DFT results

compound	space group	system	theory	result
Co	P6_3/mmc	[0001] step on the (10-10) surface, monolayer-high step on the unreconstructed (6-1-50) vicinal surface, 13.5 Å wide terraces with closely spaced top two planes, PBEsol minimum-energy edge termination with 7-fold coordinated Co as its least coordinated atom	PBEsol	lowering of the step energy by relaxation (per period) 57 meV; number of missing neighbours per period (within 2.92 Å, beyond the terraces') 3; step period 3.96 Å; step height 2.13 Å
nickel silicide (NiSi2)	-	non-close-packed step running along [11-2] on the (111) surface, CaF2-type, no reconstruction, vicinal (375) with 9.5 Å wide terraces ending in a complete Si-Ni-Si trilayer, step one trilayer high, 2nd-lowest-energy edge (PBEsol, mid-range μ), stoichiometric, minimum edge CN = 5 on Si	PBEsol	lowering of the step energy by relaxation (per period) 363 meV; number of missing neighbours per period (within 2.80 Å, beyond the terraces') 4; step period 6.60 Å; step height 3.11 Å
Rh	Fm-3m	[1-10] step on the (110) surface, no reconstruction, monolayer-high, from the (7 7 -1) vicinal surface with 13.2 Å wide terraces	PBEsol	lowering of the step energy by relaxation (per period) 7 meV; number of missing neighbours per period (within 3.20 Å, beyond the terraces') 0.00; step period 2.67 Å; step height 1.33 Å
W	Im-3m	[010] step on the (100) surface, no reconstruction, monolayer-high, from the (301) vicinal surface with 4.7 Å wide terraces	PBEsol	lowering of the step energy by relaxation (per period) 40 meV; number of missing neighbours per period (within 3.28 Å, beyond the terraces') 1; step period 3.16 Å; step height 1.58 Å